First-principles data

crystal  functional  remark  energy of adsorption from the free atom (negative for stable adsorption) [eV]
single Co adatom on the Ta_0.75Pt_0.25 top layer of Ta(110)  r²SCAN+rVV10  this method missed its lab check on metal adatoms; the added element's arrangement is assumed  -4.468
Ti/Cu(100) (single adatom, 1.5% biaxial compression)  DFT-PBEsol  the same calculation in r2SCAN+rVV10 missed its lab check on metal adatoms  -4.130
Sn/Nb(110) (single adatom)  RPBE  the same calculation in r2SCAN+rVV10 missed its lab check on metal adatoms  -3.489
single Fe adatom on TiN(111) with 1 ML of O occupying the sites of the next N layer  RPBE  the same calculation in r2SCAN+rVV10 missed its lab check on metal adatoms; an idealized termination  -2.305
single Mn atom adsorbed on the Rh(111) surface at a biaxial tensile strain of 1.5%  DFT-PBEsol  the same calculation in r2SCAN+rVV10 missed its lab check on metal adatoms  -4.025
Re adatom on adsorbate-free, siloxane-terminated α-quartz SiO₂(0001), single-adatom limit  r²SCAN+rVV10  this method missed its lab check on metal adatoms; the adatom is metastable, as it's lower once it enters or rearranges the surface  -0.162
isolated Ir adatom on a 1T-ZrS₂ monolayer  rev-vdW-DF2  the same calculation in r2SCAN+rVV10 missed its lab check on metal adatoms  -5.648
Al/Ir(111) (single adatom, 1.5% biaxial compression)  DFT-PBEsol  the same calculation in r2SCAN+rVV10 missed its lab check on metal adatoms  -4.566